Computed values

PbBi8Si7O28 [Cm]; r2SCAN; crystal density 6.69 g/cm3; E_compound − E_competing phases 86 meV per atom; cohesive energy 5.10 eV atom⁻¹
Bi12Ta3MoO28 [No. 1]; r2SCAN; crystal density 9.06 g/cm3; E_compound − E_competing phases 29 meV per atom; cohesive energy 4.92 eV atom⁻¹
TbPdSb2 [No. 129]; r2SCAN; crystal density 8.99 g/cm3; E_compound − E_competing phases 65 meV per atom; DOS at the Fermi level 0.55 per eV per atom
Mg16Hf7NbO32 [C2/m]; r2SCAN; crystal density 5.23 g/cm3; E_compound − E_competing phases 97 meV per atom; cohesive energy 6.20 eV atom⁻¹
Mg2Al2Se5 [No. 164]; r2SCAN+rVV10; crystal density 3.97 g/cm3; E_compound − E_competing phases 18 meV per atom; cohesive energy 3.94 eV atom⁻¹
ZrTaAs [No. 139]; r2SCAN; crystal density 10.44 g/cm3; cohesive energy 6.37 eV atom⁻¹; DOS at the Fermi level 0.448 per eV per atom
PmMn2O6 [P-31m]; r2SCAN; crystal density 5.54 g/cm3; E_compound − E_competing phases 19 meV per atom; DOS at the Fermi level 0.55 per eV per atom
La5NiAu2 [No. 55]; r2SCAN+rVV10; crystal density 8.27 g/cm3; E_compound − E_competing phases 19 meV per atom; cohesive energy 4.71 eV atom⁻¹; DOS at the Fermi level 1.15 per eV per atom
famatinite Cu3SbS4; r2SCAN; crystal density 4.72 g/cm3; E_compound − E_competing phases 15 meV per atom; cohesive energy 3.57 eV atom⁻¹; vs measured: density = 4.687 g/cm³ (famatinite, 299 K, X-ray density)
pyrite-type MgSe2; r2SCAN; crystal density 4.48 g/cm3; E_compound − E_competing phases -11 meV per atom; cohesive energy 3.25 eV atom⁻¹
NaMg4(AsO4)3 [No. 122]; r2SCAN+rVV10; crystal density 4.05 g/cm3; E_compound − E_competing phases -28 meV per atom; cohesive energy 4.86 eV atom⁻¹
Sc5SbAs2 [No. 62], no spin; r2SCAN+rVV10; crystal density 4.91 g/cm3; cohesive energy 4.84 eV atom⁻¹; DOS at the Fermi level 0.692 per eV per atom
NiCd [No. 123]; r2SCAN; crystal density 9.70 g/cm3; E_compound − E_competing phases 98 meV per atom; cohesive energy 2.78 eV atom⁻¹; DOS at the Fermi level 0.37 per eV per atom
spinel ZnCr2S4 [Fd-3m]; r2SCAN; crystal density 3.95 g/cm3; E_compound − E_competing phases -46 meV per atom; cohesive energy 3.97 eV atom⁻¹; vs measured: density = 4.045 g/cm³ (kalininite, spinel, natural mineral with minor Cu, V and Sb, calculated from X-ray cell)
Ba5Sn3 [No. 140]; r2SCAN; crystal density 4.90 g/cm3; E_compound − E_competing phases 16 meV per atom; cohesive energy 3.27 eV atom⁻¹; DOS at the Fermi level 0.21 per eV per atom
Mn4Fe2Ga3 [No. 12]; r2SCAN; crystal density 7.34 g/cm3; E_compound − E_competing phases 37 meV per atom; cohesive energy 3.56 eV atom⁻¹; DOS at the Fermi level 0.44 per eV per atom
Ca2TiO4 [No. 91]; r2SCAN; crystal density 3.37 g/cm3; cohesive energy 6.21 eV atom⁻¹
U2Co3Si [P63/mmc]; r2SCAN; crystal density 13.39 g/cm3; E_compound − E_competing phases -60 meV per atom; cohesive energy 5.35 eV atom⁻¹; DOS at the Fermi level 0.83 per eV per atom
ζ-Nb2O5; r2SCAN; crystal density 5.22 g/cm3; cohesive energy 6.76 eV atom⁻¹; vs measured: density = 5.29 g/cm³ (B, X-ray); Nb2O5 (phase not stated): cohesive energy = 6.85 eV per atom (atomization enthalpy at 298 K, from measured heats, thermochemical cycle)
GaMoO4 [No. 109]; r2SCAN+U+rVV10; crystal density 6.03 g/cm3; E_compound − E_competing phases 7 meV per atom
Cd2MnO4 [No. 55]; r2SCAN+rVV10; crystal density 7.20 g/cm3; E_compound − E_competing phases 28 meV per atom; cohesive energy 4.13 eV atom⁻¹
Mg7In8ReF40 [No. 2]; r2SCAN; crystal density 4.51 g/cm3; E_compound − E_competing phases 93 meV per atom; cohesive energy 4.37 eV atom⁻¹; DOS at the Fermi level 0.06 per eV per atom
CaCu [No. 63]; r2SCAN; crystal density 3.65 g/cm3; E_compound − E_competing phases -9 meV per atom; cohesive energy 3.10 eV atom⁻¹; DOS at the Fermi level 0.53 per eV per atom; vs measured: CaCu (α, Pnma): density = 3.52 g/cm³ (X-ray diffraction)
Hg7Cd8RuSe8S8 [No. 1]; r2SCAN+rVV10; crystal density 6.50 g/cm3; E_compound − E_competing phases 124 meV per atom; cohesive energy 2.57 eV atom⁻¹